Calculated properties

Formula  Symmetry  Method  Remark  Computed E<sub>gap</sub> [eV]
Sc<sub>6</sub>MnRh<sub>5</sub>  Immm, No. 71  DFT-r2SCAN  -  0.00
V<sub>3</sub>Sb(PO<sub>4</sub>)<sub>6</sub>  P1, No. 1  DFT-r2SCAN  -  0.30
Sc<sub>5</sub>CoGa<sub>2</sub>  Pbam, No. 55  DFT-r2SCAN  -  0.00
CsErGeSe<sub>3</sub>  P2<sub>1</sub>/m, No. 11  DFT-HSE06  4f levels left out  1.53